Calculated properties

- amorphous Si$_{3}$N$_{4}$ with 4.3×10¹⁴ cm⁻² NH$_{2}$ and 4.3×10¹⁴ cm⁻² NH, reaction N-H* + HfCp(NMe2)3 → N-Hf(C5H5)(NMe2)2* + HNMe2 (HfCp(NMe2)3 = (cyclopentadienyl)tris(dimethylamido)hafnium) at a full inhibitor layer of octylphosphonic acid (bound by OctPO3H2 + NH2* → PC8H18O3* + NH3; 4.3 per nm²), less one molecule per cell,, 1.16 nm² supercell, gas pressure 10 Pa: transition-state theory on optB88-vdW//r²SCAN+rVV10 (remark: not checked against measurements; from a constrained structure, not a true saddle; its edge-sharing tetrahedra may be unusually reactive; one patch of a glass that a learned potential made; the final products' energy is unknown; the reference layer relaxed to a lower form; the slab has a lower form; with estimated vibrations) log10(net TOF / s⁻¹) at 150 °C, without competing reactions -72.0, log10(net TOF / s⁻¹) at 250 °C, without competing reactions -59.1, log10(net TOF / s⁻¹) at 350 °C, without competing reactions -50.3
- bare Cu(111), (ethylcyclopentadienyl)(pyrrolyl)ruthenium adsorbed on a full inhibitor layer of butanethiol (bound by BuSH → C4H9S* + ½ H2; 6.1 per nm²), less one molecule per cell,, 1.48 nm² cell: transition-state theory on rev-vdW-DF2//r²SCAN+rVV10 (remark: not checked against measurements; with estimated vibrations) lg(k$_{des}$/s⁻¹), molecular desorption, T = 150 °C 12.9
- bare Ru(0001), reaction C12H28NSi* → CH2* + C11H26NSi* at a full inhibitor layer of (dimethylamino)dimethyl(octyl)silane (bound by SiMe2(nOct)(NMe2) → SiC12H28N* + ½ H2; 1.9 per nm²), 1.57 nm² cell: transition-state theory on r²SCAN+rVV10 (remark: this method missed its lab check on layers' densities and losses; faster ways of decomposing weren't searched; some of the layer's molecules broke further as it was packed; the product can fall back, so it assumes a further step that takes 1 s; the products may lie far above their lowest places; the reference surface relaxed to a lower form; with estimated vibrations) log10(net TOF / s⁻¹) at 150 °C, without competing reactions 0.4, log10(net TOF / s⁻¹) at 250 °C, without competing reactions 0.3, log10(net TOF / s⁻¹) at 350 °C, without competing reactions 0.2, log10(net TOF / s⁻¹) at 450 °C, without competing reactions 0.1
- amorphous SiO$_{2}$ surface bearing 4.1 OH groups per nm², bis(1-dimethylamino-2-propoxo)copper adsorbed on a full inhibitor layer of (dimethylamino)trimethylsilane (bound by SiMe3(NMe2) + H* → SiC3H9* + C2H7N; 2.8 per nm²), surface cell area 1.45 nm²: optB88-vdW//r²SCAN+rVV10 (remark: not checked against measurements; crowded by its periodic images; one patch of a glass that a learned potential made; the slab has a lower form) molecular adsorption energy (negative if bound) -1.01 eV
- amorphous HfO$_{2}$ surface bearing 6.7 OH groups per nm², reaction HfCl4 → HfCl3* + Cl* at a full inhibitor layer of FC6H4NH2 (bound by FC6H4NH2 + OH* → C6H5NF* + H2O; 3.3 per nm²), less one molecule per cell,, surface cell area 1.19 nm²: r²SCAN+rVV10 (remark: one patch of a glass that a learned potential made) r‡(Hf–O) for the reacting atoms 2.79 Å, d$_{short}$(Cl-Hf) of the reacting pairs at the TS 2.58 Å, longer reacting Cl-Hf distance at the transition state 2.80 Å
- TiN(111) fully covered by F atoms sitting where the next N layer would be, reaction F* + Hf(NEtMe)4 → NEtMe* + HfF(NEtMe)3 (Hf(NEtMe)4 = tetrakis(ethylmethylamido)hafnium), surface cell area 0.93 nm²: rev-vdW-DF2//r²SCAN+rVV10 (remark: r2SCAN+rVV10 missed its lab check on barriers; a higher saddle may lie on the way; a structure isn't fully relaxed; crowded by its periodic images) transition-state energy relative to the adsorbed state 2.14 eV, TS energy relative to separated reactants 1.31 eV
- W(110) (clean surface), reaction [C4H9S]* + MoF6 → F* + [C4H9S]MoF5* at a full inhibitor layer of butanethiol (bound by BuSH → C4H9S* + ½ H2; 6.1 per nm²), surface cell area 1.48 nm²: rev-vdW-DF2//r²SCAN+rVV10 (remark: not checked against measurements; the top may be a constrained point on the way into the layer) TS energy relative to separated reactants 1.27 eV
- bare a-Al$_{2}$O$_{3}$, reaction [C6H6N]* + HfCl4 → Cl* + [C6H6N]HfCl3 at a full inhibitor layer of aniline (bound by aniline → C6H6N* + H*; 2.7 per nm²), less one molecule per cell,, 1.11 nm² supercell, gas pressure 10 Pa: transition-state theory on rev-vdW-DF2//r²SCAN+rVV10 (remark: not checked against measurements; from a constrained structure, not a true saddle; one patch of a glass that a learned potential made; the products lie above the transition state; with estimated vibrations) lg(k/s⁻¹) for the reaction starting from the adsorbed state, 250 °C -2.8